Simulation summary

| compound | symmetry | case | method | result |
|---|---|---|---|---|
| CaRhAl11 | P-1 | neutral aluminum-site vacancy (next to 9 Al, 2 Ca and 1 Rh), 26-atom host supercell | r2SCAN | average outward breathing displacement of the defect's nearest neighbours -0.036 angstrom; max. displacement of host atoms 0.241 angstrom |
| Cs3K2AgSb2 | R-3m | - | PBEsol | computed largest Eg near the Fermi energy 1.104 eV; computed E_gap (HOMO-LUMO) 1.104 eV |
| Ti4RuNi3Si4 | Pm | neutral silicon-site vacancy (site 4 of 4), 24-atom host supercell | r2SCAN+SOC | near-Fermi-level density of states (DOS, window half-width ≈ 0.4 eV) 0.713 states/eV per atom |
| CoPt2Cu2 | R-3m | - | r2SCAN | volume per atom 13 A^3/atom |
| Mg2Pt6B | Fm-3m | silver substituting for magnesium, 1 in every 8 substituted | HISS | near-Fermi-level density of states (DOS, window half-width ≈ 0.4 eV) 0.373 states/eV per atom |
| ordered Y3In0.75Al0.25 | P4/mmm | - | HSE06 | near-Fermi-level density of states (DOS, window half-width ≈ 0.4 eV) 1.070 states/eV per atom |
| U3Ga5 | Cmmm | germanium substituting for gallium (site 2 of 3), doped with 20% germanium | rVV10 | near-Fermi-level density of states (DOS, window half-width ≈ 0.4 eV) 1.906 states/eV per atom |
| Cu2In3 | P-3m1 | neutral indium-site vacancy (6-fold site), 30-atom host supercell | HSE06 | near-Fermi-level density of states (DOS, window half-width ≈ 0.4 eV) 0.300 states/eV per atom |